amorphous SiO2 film surface with an areal OH density of 4.1/nm², reaction O-H* + HfCp(NMe2)3 → O-Hf(C5H5)(NMe2)2* + HNMe2 (HfCp(NMe2)3 = (cyclopentadienyl)tris(dimethylamido)hafnium) at a full inhibitor layer of butylphosphonic acid (bound by BuPO3H2 + OH* → PC4H10O3* + H2O; 3.4 per nm²), less one molecule per cell,, 1.45 nm² surface unit cell
functional: r2SCAN+rVV10
remark: a spectator ligand has slipped on or left its metal; one patch of a glass that a learned potential made; the slab has a lower form
Bader charge of the reacting O atom at the transition state: -1.59 e
Bader charge of the reacting H atom at the transition state: 0.47 e
Bader charge of the reacting Hf atom at the transition state: 2.48 e
Bader charge of the reacting N atom at the transition state: -1.19 e